| compound | space group | functional | remark | highest zone-center phonon frequency [cm-1] |
|---|---|---|---|---|
| ScCu$_2$Al$_3$ | No. 191 | DFT-PBEsol | without LO-TO splitting | 518 |
| BaAgAl$_2$ | No. 166 | HISS | without LO-TO splitting | 282 |
| Mg$_3$NbN$_3$ | No. 63 | DFT (r2SCAN) | without LO-TO splitting | 834 |
| AgCu$_3$Al$_6$ | No. 156 | SevenNet-0 (machine-learned potential) | without LO-TO splitting | 315 |
| Cs2Rb2KCuBi2 | R-3m | MACE-MPA-0 (machine-learned potential) | without LO-TO splitting | 179 |
| PbB$_2$S$_4$ | No. 97 | DFT-PBEsol | without LO-TO splitting | 779 |
| Sb$_2$Se | No. 12 | MACE-MPA-0 (machine-learned potential) | doubtful: it relaxed to a cell whose proportions differ from the given one's by over 8%; without LO-TO splitting | 201 |
| TiTaO$_4$ | No. 12 | CHGNet 0.3.0 (machine-learned potential) | without LO-TO splitting | 667 |
| Y3Ge7 | Cmmm | PET-OMat-S (machine-learned potential) | without LO-TO splitting | 211 |
| Ni$_5$FeCo$_4$ | No. 123 | MEAM (force field) | without LO-TO splitting | 298 |
| In2Ga5PBi6 | R3m | PET-OMAD-S (machine-learned potential) | without LO-TO splitting | 318 |
| Ru$_2$RhNiAl$_4$ | No. 99 | DFT-PBEsol | without LO-TO splitting | 392 |
| PdCu2Sn4 | R-3m | PET-OMat-S (machine-learned potential) | without LO-TO splitting | 191 |
| ordered IrNiGe$_{0.5}$Si$_{0.5}$ | No. 99 | MACE-MPA-0 (machine-learned potential) | without LO-TO splitting | 375 |
| SrScAgTe$_3$ | No. 12 | MACE-MPA-0+D3(BJ) (machine-learned potential) | without LO-TO splitting | 206 |
| Ni$_5$Al$_7$ | No. 38 | EAM (force field) | doubtful: it relaxed to a cell whose proportions differ from the given one's by over 8%; without LO-TO splitting | 322 |